Simulation summary

elemental silicon, Ga-Co pair (Ga_Si–Co_i), charge 0, spin 1, about C3v symmetry, nucleus: Co with 1 Ga at 2.43 Å and 9 Si at 2.45 to 2.76 Å, part of the defect and with the most spin by r2SCAN on HSE06 geometries -> spin density integrated over the atom's Voronoi cell 1.639 electrons
Pca2₁ Hf0.25Zr0.75O2 with 12.5% Y on cation sites, compensated by vacancies on 3.12% of O sites, mechanically free, single SQS configuration Zr21Hf7Y4O62, uniform polarization flip, spacer layers turn polar and polar layers turn into spacers by DFT (r2SCAN) (remark: the same calculation in r2SCAN+rVV10 missed its lab check; a more distorted form of the stress-free polar phase is lower; real films switch at far lower fields) -> E_c (intrinsic, max. path slope, forward) 6.3 MV/cm, ideal coercive field from the steepest point of the switching energy profile, backward 4.3 MV/cm
hafnium zirconate (space group Pc), La-vacancy pair (LaHf–VO), polar orthorhombic phase, Hf and Zr in alternate (001) planes, charge -2, spin 1/2, on the O site with 2 Hf and 1 Zr at a mean 2.11 Å, about C1 symmetry, nucleus: Zr with 6 O at 2.05 to 2.38 Å, 5.06 Å from the atom with the most spin by hybrid DFT (HSE06) (remark: hardly checked against measurements for such a metal; much of the isotropic part may be the PAW potential's error; the isotropic part is numerically unsure by about 3 MHz; the orbital term is left out, and may be large; the isotropic part lacks core polarization) -> ⁹¹Zr isotropic hyperfine coupling constant 20.6 MHz
hydroxylated w-ZnO(0001) with a bridging OH coverage of 5.6 nm⁻², Si atom (in H8NSi3; bonded to 2 H and N, and to O of the surface; Si-N 1.76 Å, Si-surface O 1.69 Å) of reacted trisilylamine (split into H8NSi3 (on O and Zn) and H (on Zn)), adsorbed at an areal density of 0.92/nm² by r2SCAN ΔSCF on r2SCAN+rVV10 geometries (remark: not checked against measurements; the slab has an unscreened polarization field; other products may be lower) -> Si 2p3/2 BE shift from the gas-phase SiH3(NSi2H6) value for Si with bonds to 3 H and N -2.18 eV, initial-state Si 2p3/2 CLS vs. Si bonded to 3 H and N in gas-phase SiH3(NSi2H6) -0.73 eV, Si 2p3/2 core-level shift, final-state (screening) term, referenced to Si bound to 3 H and N in gaseous SiH3(NSi2H6) -1.45 eV
Al0.25Ga0.75N grown pseudomorphically on GaN(0001), N atom (bonded to 1 H at 1.00 Å and 3 Ga at 1.96 Å; bonded to the added H; 1.4 Å into the GaN from the interface at the Ga face (0001) of GaN) at interstitial H (charge +1; 2.4 Å into the GaN from the interface at the Ga face (0001) of GaN) in a stack by r2SCAN ΔSCF on HSE06 geometries (remark: atoms' shifts narrowly missed their lab check; one small model of the interface; the alloy is an ordered stand-in) -> N 1s binding energy shift with respect to the same atom without the defect 1.26 eV
cadmium(II) telluride, Mo substitutional on Cd (MoCd), total spin moment of 3 μB in the +1 charge state and 4 μB in the 0 charge state by HISS (remark: from an extrapolated curve; such barriers missed their lab check, and real ones can be far lower) -> classical electron capture barrier at charge +1 from the configuration coordinate diagram 0.42 eV, classical hole-capture energy barrier from the crossing of the configuration-coordinate curves, initial charge 0 0.19 eV
single Au adatom at a close-packed step of fcc Co(100) by RPBE -> distance to the nearest Co atom at the step's foot 2.65 Å, Bader partial charge at the base of the step -0.44 e, magnitude of the Hirshfeld spin moment at the step's foot 0.08 Bohr magnetons
polar orthorhombic (Pca21) ZrO2, (011) film, biaxial strain ε = +3%, lowest-lying unconstrained +P to −P path found, 32 f.u. by DFT (PBEsol) (remark: not checked against measurements; the path passes a structure below both polar states) -> barrier height for polarization switching 18.1 meV per formula unit
aluminium nitride, Hf-H pair (Hf_Al–H_i), charge 0, Cs symmetry, local vibrational mode: the 3rd highest of 3 by RPBE at r2SCAN's lattice -> mode frequency (harmonic) 1259 cm-1
thermal ALD of Ni on Ni(111) from Ni(dmap)2, then NH3, then H2, doses: 10 Pa for 2 s then 100 Pa for 10 s then 100 Pa for 10 s, with 5 s purges, dmap: 1-dimethylamino-2-propoxide by a mean-field microkinetic model on rev-vdW-DF2 (worse than guessing on published processes) (remark: this model missed its lab check; may miss an oxide, with no Hubbard U; the model has no sink for the precursor's carbon, so any that stays limits growth; no sign that the precursor is stable; the precursor may go on decomposing, so the real window may end far lower; the film may be impure) -> upper temperature limit of the ALD window (scanned from 50 to 400 °C) 325 °C
N on O's site with added H near the interface of amorphous SiO2 on amorphous InGaZnO4 (model 2), 1.5 Å into the amorphous InGaZnO4 from interface 1 by hybrid DFT (HSE06) (remark: one site in one model; the defect moves or rebonds away from this site; an unsure charge correction; the passivant doesn't stay bonded at the defect; a nearby site is lower; a lower state of another sort isn't counted; includes a wider rearrangement of the stack; its depth differs with its charge; not checked against measurements) -> E_bind of H (isolated-atom reference, positive = stable against loss of the atom), same charge +4 with and without the atom 2.83 eV
gaseous NiF(dmap), name: (1-dimethylamino-2-propoxo)fluoronickel by binary-encounter-Bethe (BEB) theory on G0W0 levels//ωB97X-D3(BJ) (remark: not checked against measurements) -> electron-impact total ionization cross section (TICS) at 10 eV 0.0634 Å², electron-impact total ionization cross section (TICS) at 12 eV 0.531 Å², electron-impact total ionization cross section (TICS) at 15 eV 2.05 Å², electron-impact total ionization cross section (TICS) at 20 eV 6.08 Å², electron-impact total ionization cross section (TICS) at 30 eV 12.7 Å², electron-impact total ionization cross section (TICS) at 50 eV 19.1 Å²
corundum (aluminium oxide), Hf-Hf pair (HfAl–HfAl), net charge -1, spin state S = 1/2, defect symmetry ~Ci by DD-PBE0 on HSE06 geometries -> summed spin population Σρ(Al) 0.04 electrons, summed spin population Σρ(Hf) 0.63 electrons, summed spin population Σρ(O) 0.33 electrons
short-circuited metal-insulator-metal stack (metal: Mo(110), insulator: wurtzite Al0.67Sc0.33N(0001)), 8 cation planes thick, ordered alloy with zigzag chains of the rarer cation, bcc Mo strained to fit the film, single domain, with 1/3 F added for each outermost cation at its top interface by PBEsol on r2SCAN+rVV10 geometries (remark: not checked against measurements; an interface reacted; such voltages were far off in lab checks, mostly with the wrong sign) -> internal bias voltage at zero displacement field (top minus bottom electron barrier height) 0.03 V
single Ru adatom on a monolayer of Ru adopting the in-plane lattice of Pt(111) by transition-state theory on PBEsol (remark: not checked against measurements; the added element's arrangement is assumed) -> surface-diffusion hop rate per path, lowest-barrier direction, 25 °C 51 s⁻¹, surface-diffusion hop rate per path, lowest-barrier direction, 100 °C 7600 s⁻¹, surface-diffusion hop rate per path, lowest-barrier direction, 250 °C 2.3e+06 s⁻¹, surface-diffusion hop rate per path, lowest-barrier direction, 400 °C 5.4e+07 s⁻¹
extra H atom at an interstitial site near the amorphous La2O3/amorphous HfO2 interface, distance to interface 1 = 0.1 Å, in a-La2O3, CN(O) = 1 at q = +1, CN(Hf) = 1 and CN(La) = 2 at q = -1 by DFT (r2SCAN) (remark: one site in one model; the H stays a proton, with its electrons on the stack's own atoms; the same calculation in HSE06 missed its lab check) -> spacing of the (q/q−1) and (q+1/q) charge transition levels, U_eff = ε(q/q−1) − ε(q+1/q), at q = 0 -2.12 eV
non-crystalline In-Zn oxide of metal composition In:Zn = 1:5, 12 O atoms (those within 4 Å of the defect) at an O vacancy (charge 0; the missing O was bonded to 1 In and 3 Zn; nearest metals Zn at 1.6 Å, Zn at 2.1 Å, Zn at 2.3 Å, In at 2.6 Å and Zn at 3.3 Å) by DFT (r2SCAN) (remark: not checked against measurements; a learned potential made the glass) -> mean O 1s ΔBE (initial state, same atoms, defective minus defect-free) 0.00 eV
cubic niobium mononitride (space group Fm-3m), shear plane (001), shear direction [100], remaining stresses zero by DFT (r2SCAN) (remark: this method missed its lab check; in r2SCAN the structure is unstable, or nearly so, even before it's strained; earlier instabilities weren't tested) -> theoretical strength in shear τ_th (first local maximum of the Cauchy stress) 6.96 GPa, ideal-strength-to-shear-modulus ratio 0.107
polar orthorhombic HfO2 (S.G. 29, Pca21), 3.12% O site vacancies, uncompensated, (111) film at 0% biaxial strain, Hf32O62 cell, lowest unconstrained path found for polarization reversal in 32 formula units by HSE06 on r2SCAN+rVV10 geometries (remark: not checked against measurements; a path that begins at a vacancy wasn't tried) -> barrier height for polarization switching 52.1 meV per formula unit
anatase TiO2 with 1 Zn for Ti and 2 interstitial H in 16 formula units, lowest arrangement found, stress-free, space group P1, the ideal anatase cell's axes a ≤ b, single domain at 0 K and fixed strain by DFT (PBEsol) (remark: the same calculation in r2SCAN+rVV10 missed its lab check) -> mean zero-frequency dielectric permittivity ε(0) 50.6, static κ along the a axis 60.4, zero-frequency dielectric constant for E ∥ b 64.3, static permittivity ε_c 27.0
cubic carbon (space group Fd-3m), Ge-C pair (Ge_C–C_i), charge +1, C1 but nearly Cs symmetry, local vibrational mode: the highest of 3 found about its light atoms, mainly a stretch of C-C by RPBE at r2SCAN's lattice -> mode frequency (harmonic) 1870 cm-1
HfO2/SiO2 on s-Si0.5Ge0.5(001) (pseudomorphic to Si), O atom (bonded to 2 Si at 1.61 to 1.70 Å with an angle of 161°; 1.7 Å from the defect's centre; at the Si0.5Ge0.5/SiO2 interface at the channel's lower face) at a Si dangling bond (backed by one Ge, one O and one Si) (charge -1; at the Si0.5Ge0.5/SiO2 interface at the channel's lower face) in a stack by PBEsol ΔSCF on HSE06 geometries (remark: atoms' shifts narrowly missed their lab check; one small model of the interface; the alloy is an ordered stand-in) -> O 1s binding energy shift with respect to the same atom without the defect -0.86 eV, O 1s binding-energy shift excluding final-state screening, vs. the same atom with no defect -0.64 eV, final-state term of ΔE_B(O 1s) relative to the same atom in the defect-free model -0.22 eV
reaction Rh(acac)(cod)* + O* → Rh(cyclo[CH2CH2CHCHCH2CHCHCH])(acac)* + OH* on Rh(111) precovered with 5.1 O per nm², 1.57 nm² cell, acac: acetylacetonate, cod: 1,5-cyclooctadiene by optB88-vdW//rev-vdW-DF2 (remark: the same calculation in rev-vdW-DF2 missed its lab check on clean surfaces' barriers; the clean surface's cell may differ in width; it binds differently on the clean surface) -> change in apparent activation energy relative to the clean surface, both measured from the gas phase 0.69 eV
α-cristobalite SiO2(101) surface with 4.9 single silanol groups per nm², band of the O-H stretch of weakly hydrogen-bonded OH bonded to Hf and Si (mixed with the O-H stretch of hydrogen-bonded OH bonded to Si; one mode per cell) at the reacting site after the step O-HfCl3* + glycol → O-HfCl2(OCH2CH2OH)* + HCl (earlier: HfCl4 binds at O-H and loses Cl as HCl), cell covering 1.6 square nanometres by DFT (PBEsol) (remark: another conformer than in r2SCAN+rVV10; the product may have lower forms) -> d_avg of the bonds involved in the stretching mode 0.980 Å